Computed values

DFT (r2SCAN) predicts that ordered CdSe0.2Te0.8 [No. 139] (at 1 GPa) has a change in volume of -1.754 %. PBE+D3(BJ) gives Pd3Bi2AlI2 [No. 119] (at 3 GPa) a change in volume of -5.223 %. DFT-PBE gives PbSiGe2 [No. 156] (at 3 GPa) a change in volume of -5.229 %. rev-vdW-DF2 gives 2H-WSe2 [P63/mmc] (at 6 GPa) a change in volume of -8.914 %. DFT-PBEsol gives Cs2Cu2TiSe4 [No. 132] (at 1 GPa) a change in volume of -2.801 %. DFT-PBEsol gives CuPt-ordered In0.5Ga0.5P [No. 160] (at 1.5 GPa) a change in volume of -1.934 %. DFT-PBEsol gives Sr2HfZrO6 [P4/mmm] (at 20 GPa) a change in volume of -9.113 %. DFT-PBE predicts that Ga3B2P3Sb2 [No. 160] (at 4 GPa) has a change in volume of -4.824 %.